First-principles data

Cu [Fm-3m], Te on Cu's site at the extrinsic stacking fault on (111) / r2SCAN (remark: this method missed its lab check) / Δγ per 1% of sites (dilute random solution estimate): -15.0 mJ/m²
methylated amorphous SiO2 (a model of SiOCH), with 2.8 Si-CH3 and 1.4 OH per nm², reaction O-H* + RuCpEt(CO)2 → O-Ru(C5H5)(CO)2* + C2H6 (RuCpEt(CO)2 = dicarbonyl(cyclopentadienyl)(ethyl)ruthenium) at a full inhibitor layer of (dimethylamino)trimethylsilane (bound by SiMe3(NMe2) + H* → SiC3H9* + C2H7N; 0.7 per nm²), 1.45 nm² cell / ωB97M-V//r²SCAN+rVV10 (remark: not checked against measurements; a higher saddle may lie on the way; an unconfirmed saddle; one patch of a glass that a learned potential made; the slab may have a lower form) / apparent activation energy relative to the separated reactants: 2.12 eV / activation energy from the adsorbed state: 2.81 eV / TS energy on the inhibited surface relative to that on the uninhibited surface, each at its best site: 1.38 eV
perovskite-phase CaTiO3 with La occupying 2 of the Ca sites and Sc occupying 2 of the Ti sites in 8 formula units, one special quasirandom structure, stress-free, space group P1 / PBEsol (remark: not checked against measurements) / computed E_gap: 2.20 eV
the reaction Al(CH3CH(CH2)CH3)2(EtCp)* → Al(CH3CH(CH2)CH3)(EtCp)* + CH3CH(CH2)CH3* on Al/Ni-terminated NiAl(110) / optB88-vdW//rev-vdW-DF2 (remark: this method puts whole depositions too far uphill) / reaction energy at infinite separation of the adsorbed species: -0.20 eV